We ran r²SCAN on Mg2Al (space group C2/c) and found that its elastic Debye temperature is 332.4 K. When orthorhombic Ba2IrCoCd4 (space group Amm2) is calculated with SevenNet-l3i5 (machine-learned potential), the lowest optical phonon at the zone centre (negative if imaginary) is 46.08 cm⁻¹. We ran r²SCAN on orthorhombic CaRhS3 (space group Cmcm) and found that its energy of formation is -1.11 eV/atom. When monoclinic Cs4CdZnGe2 (space group C2/m) (same cell size and shape as Cs4CdZnPb2) is calculated with revM06, the computed band gap is 1.29 eV. When tetragonal Hf2TaGe2 (space group P4/mbm) is calculated with PET-OMat-S (machine-learned potential), the volume is 18.1 Å³/atom. When tetragonal Mo2Al3 (space group I4/mmm) ((001) plane strained biaxially by +2.4%, remaining dimensions unchanged) is calculated with r²SCAN, the mean distance to the nearest neighbour is 2.624 Å, the shortest distance from Al to its first shell of neighbours is 2.696 Å and the longest distance from Al to its first shell of neighbours is 2.943 Å. When monoclinic C4H9PO4S (space group Pc) (uniaxial [001] strain of +2%) is calculated with r2SCAN+D3(BJ), the longest distance from S to its first shell of neighbours is 1.803 Å and the mean transverse strain is -0.678 %. We ran rVV10 on La4HF3Cl8 (space group Imm2) (at 1 GPa) and found that its volume is 22.9 Å³/atom.